CuAu-I ordered GaInAs₂, Si_In–V_In, In/Ga ordered on alternating (001) planes (real alloy mostly random), charge state -2, Cs symmetry; RPBE at r2SCAN's lattice; mean Si–As distance over 4 neighbors of the defect Si atom in a 64-site cell with one k-point: 2.426 Å